Computed values

BaScAlB2O7 (R3) was studied in DFT-PBE, where its density equals 2.873 g cm⁻³, its mean nearest-neighbour (NN) spacing equals 1.590 Å, its lattice constant a equals 5.150 Å, its c lattice constant equals 25.88 Å, its mean Al–neighbor distance (4 nearest neighbors) equals 1.767 Å and its mean Sc–neighbor distance (4 nearest neighbors) equals 1.985 Å.
Within DFT-PBE, L10 CuNi (P4/mmm) is found to have a density of 8.934 g cm⁻³, a mean nearest-neighbour (NN) spacing of 2.509 Å, a mean Ni–neighbor distance (12 nearest neighbors) of 2.523 Å and a mean Cu–neighbor distance (12 nearest neighbors) of 2.523 Å.